Calculated properties

InGaGe (space group P63/mmc); DFT-PBEsol; crystallographic density D$_{x}$ 6.459 g/cm^3; mean NN distance 2.762 Å; unit cell dimension a 4.389 Å; lattice parameter c 7.926 Å; avg. NN distance at the Ga site (3 neighbors) 2.534 Å
TiAu$_{3}$Al$_{8}$ (space group #21); DFT-PBEsol; crystallographic density D$_{x}$ 6.812 g/cm^3; mean NN distance 2.689 Å; unit cell dimension a 5.314 Å; lattice parameter b 9.126 Å; lattice parameter c 8.592 Å; avg. NN distance at the Au site (10 neighbors) 2.716 Å
TaSi (space group #65); DFT-PBE; crystallographic density D$_{x}$ 10.96 g/cm^3; mean NN distance 2.597 Å; unit cell dimension a 3.566 Å; lattice parameter b 4.700 Å; lattice parameter c 3.777 Å; avg. NN distance at the Ta site (12 neighbors) 2.854 Å
MnFeCo$_{6}$ (space group #123); DFT-PBE (remark: doubtful); crystallographic density D$_{x}$ 8.672 g/cm^3; lattice parameter c 7.089 Å
Ga2Ir (space group P4/mmm); DFT-PBEsol; crystallographic density D$_{x}$ 10.69 g/cm^3; mean NN distance 2.561 Å; unit cell dimension a 4.282 Å; lattice parameter c 2.810 Å; avg. NN distance at the Ir site (8 neighbors) 2.561 Å
Nb$_{2}$Cd$_{3}$Sb$_{4}$ (space group #215); DFT-r2SCAN; crystallographic density D$_{x}$ 6.378 g/cm^3; mean NN distance 2.748 Å; unit cell dimension a 6.407 Å; avg. NN distance at the Sb site (5 neighbors) 2.791 Å
K2NaSbCl6 (space group Fm-3m); DFT-r2SCAN; crystallographic density D$_{x}$ 2.427 g/cm^3; mean NN distance 2.857 Å; unit cell dimension a 10.60 Å; avg. NN distance at the Na site (6 neighbors) 2.675 Å
Sc$_{3}$Al$_{2}$BN$_{6}$ (space group #12); DFT-PBEsol; crystallographic density D$_{x}$ 3.771 g/cm^3; mean NN distance 1.822 Å; unit cell dimension a 9.765 Å; lattice parameter b 4.396 Å; lattice parameter c 5.974 Å; angle β between the conventional lattice vectors a and c 103.0 °